First-principles data

Q: What does hybrid DFT (HSE06) give for rhombohedral Ag2CuSr3As3 (R32)?
A: The density of states within about 0.2 eV of the Fermi level is 0.052 states/eV per atom.

Task: estimate the DFT (r2SCAN) result for In5Al3N8 (Cm).
Answer: mean distance from Al to its 4 nearest neighbours 1.933 Å

Task: estimate the DFT (PBEsol) result for tetragonal SnAg2Au2Sb (I4mm) (in the Au2Cu2SnSb lattice).
Answer: density of states within about 0.2 eV of the Fermi level 0.297 states/eV per atom

Q: What does DFT (PBEsol) give for cubic Al4Mn (Im-3m)?
A: The volume is 17.3 Å³ per atom.

Task: estimate the optB88-vdW result for tetragonal AgCu3 (I4/mmm).
Answer: computed band gap 0.00 eV

Q: What does DFT (r2SCAN) give for trigonal ZnMg5S2Te4 (P3m1) (+2.4% (0001) biaxial strain)?
A: The energy relative to the unstrained cell is 8.353 meV/atom and the mean in-plane stress, positive in tension is 1.866 GPa.

Q: What does DFT (LDA) give for W2IrNi (Pmm2) (+3% uniaxial strain along [100])?
A: The density of states within about 0.2 eV of the Fermi level is 0.650 states/eV per atom and the mean Fermi velocity is 4.210 10⁵ m/s.

Q: What does hybrid DFT (HSE06) give for Ba3CaAu (Pm-3m) (remark: doubtful: it includes the strain energy of another functional's geometry)?
A: The energy of formation is -0.28 eV per atom.

Task: estimate the DFT (r2SCAN) result for orthorhombic AgRhCa (Imma).
Answer: density of states within about 0.2 eV of the Fermi level 0.678 states/eV per atom, Drude plasma energy (mean over directions) 3.757 eV and resistivity times mean free path, ρλ (mean over directions) 14.84 10⁻¹⁶ Ω m²

Q: What does DFT (PBEsol) give for BaSr2CaS4 (P2/m)?
A: The hole mass (harmonic mean over directions) is 0.575 m_e, the shear modulus (Hill average) is 32.57 GPa, the Young's modulus (Hill average) is 81.04 GPa, the highest zone-centre vibration of the computed cell is 261.5 cm⁻¹, the Poisson's ratio (Hill average) is 0.244 and the longitudinal speed of sound in a polycrystal is 5.092 km/s.

Task: estimate the DFT (PBEsol) result for tetragonal W2Nb2CN (I-4m2).
Answer: elastic constant C33 455.5 GPa, elastic constant C44 145.2 GPa, Drude plasma energy (mean over directions) 4.624 eV, Drude plasma energy (in the basal plane) 4.816 eV, Drude plasma energy (along c) 4.214 eV and resistivity times mean free path, ρλ (mean over directions) 11.85 10⁻¹⁶ Ω m²

Q: What does hybrid DFT (HSE06) give for SnSi6C (Pm) (-2.25% biaxial strain in the (100) plane, other dimensions held)?
A: The energy relative to the unstrained cell is 15.63 meV/atom and the mean in-plane stress, positive in tension is -6.214 GPa.

Q: What does MACE-MPA-0 (machine-learned potential) give for Mg6In2O (P4/mmm)?
A: The shear modulus (Hill average) is 19.82 GPa, the Young's modulus (Hill average) is 51.91 GPa, the elastic constant C11 is 64.11 GPa, the elastic constant C12 is 34.48 GPa, the elastic constant C13 is 37.72 GPa and the elastic constant C33 is 60.22 GPa.

Q: What does hybrid DFT (HSE06) give for tetragonal NiHfTi2 (P4/mmm) (remark: without LO-TO splitting)?
A: The top optical phonon is 261 cm⁻¹.

Q: What does DFT (PBEsol) give for orthorhombic ZnPt3O6 (Cmmm)?
A: The computed smallest direct gap is 0.414 eV.

Q: What does DFT (LDA) give for trigonal PtLaAsO6 (P312)?
A: The elastic constant C13 is 119.1 GPa, the elastic constant C33 is 202.4 GPa, the elastic constant C44 is 66.56 GPa, the Poisson's ratio (Hill average) is 0.347, the longitudinal speed of sound in a polycrystal is 5.798 km/s and the transverse speed of sound in a polycrystal is 2.803 km/s.